DFT results

SCAN+rVV10 predicts that Cd incorporated on the Al sublattice (site 4 of 4) in Al<sub>4</sub>CuAgPt<sub>2</sub> (Pmm2) (1 in 16) (remark: doubtful: it includes the strain energy of another functional's geometry) has a substitution energy E<sub>sub</sub> of 0.87 eV.
r²SCAN gives Sb incorporated on the Sn sublattice in SnCa<sub>2</sub>GeTe<sub>4</sub> (P2/m) (1 in 4) a substitution energy E<sub>sub</sub> of 1.54 eV.
PBEsol gives LuYS<sub>3</sub>(110) (Cmcm) (7.1 Å film) a surface formation energy of 1.02 J m⁻².
r²SCAN predicts that In<sub>2</sub>ScN<sub>3</sub> (Immm) has a Hill-averaged shear modulus G<sub>H</sub> of 111.3 GPa, a Hill-averaged Young's modulus of 280.2 GPa, an isotropic Poisson ratio (VRH) of 0.259, a longitudinal sound velocity v<sub>l</sub> (polycrystalline) of 6.929 km s⁻¹, a transverse wave speed c<sub>T</sub> in a polycrystalline solid of 3.954 km s⁻¹ and a Debye characteristic temperature from elastic data of 566.7 K.
PBEsol gives a neutral vacancy on the O sublattice (site 4 of 7) in Zn<sub>4</sub>Cd<sub>2</sub>MgO<sub>7</sub> (Cm) (42-atom cell, from the pure elements) a defect formation energy of 3.69 eV.
PET-OMAD-S (machine-learned potential) gives Ga incorporated on the Al sublattice (next to 12 Al) in Al<sub>5</sub>Cu<sub>2</sub> (R-3m) (1 in 35) a substitution energy E<sub>sub</sub> of 0.04 eV.
PBEsol predicts that a thin film exposing the (101) face of Zr<sub>4</sub>Mg<sub>3</sub> (about 9 Å thick ({771} on the underlying cubic axes)) has a DOS within ~0.2 eV of E<sub>F</sub> of 1.110 states/eV per atom.
HSE06 predicts that Cs<sub>2</sub>PoCl<sub>2</sub>Br<sub>4</sub>(101) (I4/mmm) (12.5 Å film) has a computed energy gap of 3.68 eV.
B3PW91 predicts that WMo3Se6Te2 (Cm) has a computed widest gap in the density of states around E<sub>F</sub> of 1.702 eV and a computed HOMO-LUMO gap of 1.702 eV.
r²SCAN gives a neutral vacancy on the Yb sublattice in Ru<sub>2</sub>YbP<sub>2</sub> (I4/mmm) (25-atom cell) (remark: doubtful) a DOS within ~0.4 eV of E<sub>F</sub> of 1.650 states/eV per atom.
HSE06 gives a neutral vacancy on the N sublattice in ZnMn<sub>6</sub>GeN<sub>2</sub> (P4/mmm) (40-atom cell) a net magnetic moment of the simulation cell (spin only) of 91.01 μB and a highest spin magnetic moment among all atomic sites of 3.823 μB.
optB86b-vdW predicts that RhRu<sub>4</sub>Sc<sub>5</sub>(101) (P4/mmm) (9.3 Å film) has a DOS within ~0.2 eV of E<sub>F</sub> of 0.948 states/eV per atom.